Calculated properties

compound; symmetry; functional; result
Cu₂MgMn₄P₆O₂₄; C2; r2SCAN+U; "E_above_hull 110 meV per atom; theoretical density 3.42 g/cm^3"
Au5Sn; Cmmm; r2SCAN; "spectral reflectance R(λ) at 450 nm 60 %; spectral reflectance R(λ) at 550 nm 74 %; spectral reflectance R(λ) at 633 nm 76 %; spectral reflectance R(λ) at 650 nm 76 %"
AgK₅Cl₆; C2/m; r2SCAN+rVV10; "EFG Vzz (Ag) -1.25 ×10²¹ V/m²; Ag quadrupolar asymmetry parameter ηQ 0.13"
Y2Ru3IrGe4; P-4m2; r2SCAN; "interband part of Im ε(ω) at a photon energy of 3 eV 10; interband part of Im ε(ω) at a photon energy of 5 eV 8.5"
PaCrRa₂O₆; Fm3̄m; r2SCAN+U shifted to the HSE06 gap; "E_onset (direct absorption, α = 10/μm) 5.52 eV; optical absorption coefficient for vertical transitions at a wavelength of 589 nm 0.00 per μm; theoretical maximum power conversion efficiency of a 0.5 μm thick solar cell from direct absorption 0.0 %"
AlCsP₂Se₂S₅; C2; r2SCAN+rVV10; electron band mass 0.86 m₀
Cu₂Pt₃Y; P6/mmm; r2SCAN; "number of electrons in occupied 4d states per Y atom 1.9; normalized first moment of the occupied Y 4d projected density of states about EF -3.25 eV; number of electrons in occupied 5d states per Pt atom 9.1; normalized first moment of the occupied Pt 5d projected density of states about EF -3.43 eV; number of electrons in occupied 3d states per Cu atom 9.7; normalized first moment of the occupied Cu 3d projected density of states about EF -2.87 eV"
SrPdAuGa2; P4/nmm; r2SCAN; "unscreened Drude ħω_p 4.90 eV; unscreened plasma energy (minimum over polarisation directions) 3.50 eV; lowest plasmon energy 12.35 eV; −ε1/ε2 at 633 nm 0.93; solar absorptance of an opaque sample 30 %; luminous transmittance T_lum for a 10 nm thin film 33 %"
SrPbO₂H₂Br₂; Cm; r2SCAN; "EFG Vzz (Sr) 4.87 ×10²¹ V/m²; Sr quadrupolar asymmetry parameter ηQ 0.80; Sr quadrupolar coupling constant CQ (absolute value) 35.9 MHz; highest nuclear quadrupole resonance frequency of strontium 5.66 MHz; EFG Vzz (Pb) 20.6 ×10²¹ V/m²; Pb quadrupolar asymmetry parameter ηQ 0.95"
NbMn₂Sr₃O₉; P3̄m1; HSE06; "maximum absolute site-projected moment within Mn spheres 3.01 μ_B; maximum absolute site-projected moment within O spheres 0.12 μ_B"
CaBa₂F₈; Cm; r2SCAN shifted to the HSE06 gap; "computed absorption threshold measured from the band-gap energy 0.10 eV; E_onset (direct absorption, α = 10/μm) 3.40 eV; optical absorption coefficient for vertical transitions at a wavelength of 589 nm 0.00 per μm; theoretical maximum power conversion efficiency of a 0.5 μm thick solar cell from direct absorption 3.2 %"
GaHgF₆; P1̄; r2SCAN; average volume per atom 13.3 Å³ per atom
AuNi₂Y₃; P4/mmm; r2SCAN; computed energy gap 0.00 eV
Cu₂PtHf₃; P3̄m1; r2SCAN; "mean Hf Bader volume 14.4 Å³; mean Pt Bader volume 26.5 Å³; mean Cu Bader volume 17.2 Å³"
K2Mn2CrO6; C2; r2SCAN+U; "mean net atomic charge of K from Bader analysis 0.85 e; mean net atomic charge of Mn from Bader analysis 1.88 e; mean net atomic charge of Cr from Bader analysis 1.84 e; mean net atomic charge of O from Bader analysis -1.22 e"
AgY₂Si₃; Imm2; r2SCAN; "G 56.1 GPa; E 142 GPa; Poisson ratio (ν) 0.26; theoretical density 5.15 g/cm^3; bulk modulus (K) 98.2 GPa; AU 0.39"
Mn3I7Br; P3m1; HSE06; "maximum absolute site-projected moment within Mn spheres 4.43 μ_B; maximum absolute site-projected moment within I spheres 0.14 μ_B"
TlCs₅Cl₆; C2/m; r2SCAN+rVV10 shifted to the HSE06 gap; "E_onset (direct absorption, α = 1/μm) 5.68 eV; computed absorption threshold measured from the band-gap energy 0.01 eV; E_onset (direct absorption, α = 10/μm) 5.77 eV; optical absorption coefficient for vertical transitions at a wavelength of 589 nm 0.00 per μm; theoretical maximum power conversion efficiency of a 0.5 μm thick solar cell from direct absorption 0.0 %"
Sr4Pd3Pt; Pmm2; r2SCAN; average volume per atom 26.9 Å³ per atom
Y11Ta5O28; Pm; HSE06; "computed Eg^dir 2.00 eV; computed energy gap including spin-orbit interaction 1.87 eV; computed direct gap Eg,dir with spin-orbit coupling included 1.91 eV"
AlPtO₂; R3̄m; r2SCAN; density of states at the Fermi level 0.12 per eV per atom
Th6Mn23-type Fe₂₃Y₆; Fm3̄m; r2SCAN; "mean Y Bader volume 16.2 Å³; mean Fe Bader volume 15.0 Å³"
C₁₃H₈Cl₂O; C2/c; r2SCAN+rVV10; "EFG Vzz (O) -17.9 ×10²¹ V/m²; O quadrupolar asymmetry parameter ηQ 0.24; O quadrupolar coupling constant CQ (absolute value) 11.1 MHz; highest nuclear quadrupole resonance frequency of oxygen 3.30 MHz; EFG Vzz (Cl) 34.9 ×10²¹ V/m²; Cl quadrupolar asymmetry parameter ηQ 0.13"
Rh₂Mo; Pnma; r2SCAN; E_f -0.26 eV atom⁻¹
CaSc2S4; Cmcm; r2SCAN; "Sc quadrupolar coupling constant CQ (absolute value) 11.0 MHz; highest nuclear quadrupole resonance frequency of scandium 2.33 MHz"
V₂CsBr₆; C2/m; r2SCAN+U+rVV10; total magnetic moment per atom 0.56 Bohr magnetons per atom
Ga₃Ni₄Sr₂; Cmce; r2SCAN; "interband part of Im ε(ω) at a photon energy of 3 eV 9.8; interband part of Im ε(ω) at a photon energy of 5 eV 5.2"
BaAg2SiSe2S2; Fmm2; r2SCAN with spin–orbit coupling; "valence-band spin splitting Δv 0.00 meV; spin-splitting parameter α of the valence band 0.09 eV Å; conduction-band spin splitting Δc 0.00 meV; spin-splitting coefficient α for conduction electrons 0.05 eV Å"
GaPdPu; P6₃/mmc; r2SCAN; average volume per atom 20.1 Å³ per atom
C₄H₁₄Cl₄N₂Pd; P2₁/c; r2SCAN+rVV10 shifted to the HSE06 gap; "n(0) 1.89; high-frequency dielectric constant ε∞ 3.59; real part of the complex refractive index at 589 nm 2.04; optical birefringence (λ → ∞) 0.124; birefringence at a wavelength of 589 nm 0.284; Abbe coefficient 4.6"
SnKAsS₅; Pbam; r2SCAN+rVV10; B0 21 GPa
C₁₈H₁₆Cl₂; P1̄; r2SCAN with spin–orbit coupling; "valence-band spin splitting Δv 0.00 meV; spin-splitting parameter α of the valence band 0.00 eV Å; conduction-band spin splitting Δc 0.00 meV; spin-splitting coefficient α for conduction electrons 0.00 eV Å"